Task: estimate the DFT (r2SCAN) result for tetragonal CuHf2In (100) (I4/mmm, no. 139) (4.4 Å film).
Answer: mean distance to the nearest neighbour 2.765 Å, distance between the film's outermost nuclei 2.789 Å and shortest distance between two atoms 2.667 Å

Task: estimate the SevenNet-l3i5 (machine-learned potential) result for a Bi substitutional on S (site 2 of 3) in hexagonal CuLa3S7Si (P63, no. 173) (1 in 14).
Answer: substitution energy 3.74 eV

Q: What does rVV10 give for neutral W on the Se site (site 1 of 7) in monoclinic SSe7TaW3 (Cm, no. 8) (24-atom cell)?
A: The density of states within about 0.4 eV of the Fermi level is 0.437 states/eV per atom.

Task: estimate the MACE-MPA-0 (machine-learned potential) result for rhombohedral MnNi3Se6 (R-3, no. 148).
Answer: energy of formation -0.34 eV/atom

Q: What does AM05 give for monoclinic CdNa2S2Se2Si (C2, no. 5)?
A: The hole mass (harmonic mean over directions) is 0.836 m_e and the energy of mixing from Na2CdSiSe4 and Na2CdSiS4 in the I-42m structure is 3.130 meV/atom.

Task: estimate the DFT (r2SCAN) result for monoclinic AgCoCu (100) (C2/m, no. 12) (11.9 Å film).
Answer: density of states within about 0.2 eV of the Fermi level 0.448 states/eV per atom, spin polarisation near the Fermi level -46.15 % and largest spin moment on one atom 2.024 μB

Task: estimate the DFT (r2SCAN) result for tetragonal CaGe2PtZn (100) (I-4m2, no. 119) (6.2 Å film) (remark: doubtful).
Answer: density of states within about 0.2 eV of the Fermi level 0.372 states/eV per atom

Task: estimate the SOGGA result for Ti4Co4Cu4Ga2AlIn (I-42m).
Answer: energy of formation -0.35 eV/atom

Q: What does vdW-DF-cx give for a (11-20)-oriented slab of LaSr2Te3 (about 9 Å thick ({110} on the underlying cubic axes), with Ca for the outermost Sr)?
A: The work function is 2.94 eV.

Task: estimate the HSE06+D3 result for monoclinic AlGaIn4Se4Te2 (Cm, no. 8).
Answer: density 5.107 g/cm³, mean distance to the nearest neighbour 2.618 Å, lattice constant a 20.98 Å, lattice constant b 4.034 Å, lattice constant c 8.980 Å and β of the conventional cell 105.4 °

Task: estimate the r2SCAN+SOC result for hexagonal AsRhSc (10-10) (P-62m, no. 189) (22.7 Å film).
Answer: computed band gap 0.00 eV

Q: What does DFT (r2SCAN) give for Cs2AgAuBr6 (I4/mmm)?
A: The volume is 34.4 Å³/atom.